Calculated properties

HfO2(001) (monoclinic, clean surface), Cl atom (bonded to Si; Cl-Si 2.03 Å; one of 2 alike) of intact adsorbed Si2Cl6, coverage 0.95 per nm² | HSE06 ΔSCF on r2SCAN+rVV10 geometries (remark: its lab check passed, but had no case like this; the surface is metastable, as it has a lower form; at best metastable, as a reacted form is lower) | Cl 2p3/2 BE (vs. E_vac of the adsorbate-free surface, one-point calibration to experiment) 204.90 eV
amorphous indium gallium zinc oxide with an atomic ratio of In:Ga:Zn = 1:4:1, O atom (bonded to 1 In and 3 Ga; 3.73 Å from the defect) at an O vacancy (charge +2; the missing O was bonded to 3 In and 1 Ga; nearest metals In at 2.4 Å, In at 2.5 Å, In at 2.5 Å, Ga at 2.5 Å and Ga at 3.2 Å) | r²SCAN (remark: such values missed their lab check; a learned potential made the glass; includes a lasting rearrangement of the glass) | oxygen-17 quadrupolar coupling C_Q 2.04 MHz | asymmetry parameter of the nuclear quadrupole interaction 0.61
CH2NH2_ads → CH2NH_ads + H_ads on aluminum-terminated Ni2Al3(10-11) | harmonic transition-state theory on RPBE//rev-vdW-DF2 | log10 k_f(200 °C) in s⁻¹ 3.4 | log10 k_f(300 °C) in s⁻¹ 5.1 | log10 k_f(400 °C) in s⁻¹ 6.4 | log10 of the reverse rate constant in s⁻¹ at 300 °C, per site at unit coverages 1.3
Cl-doped Σ3 (112)[1-10] symmetric tilt grain boundary in bcc W, one solute atom per 0.74 nm² | r²SCAN (remark: only its sign was checked against measurements) | solute-induced change in the work of separation per solute atom in the Rice-Wang model, solute staying where cleavage leaves it (negative = embrittling) -5.89 eV | change in ideal work of separation per area, solute remaining where cleavage leaves it -1.28 J m⁻²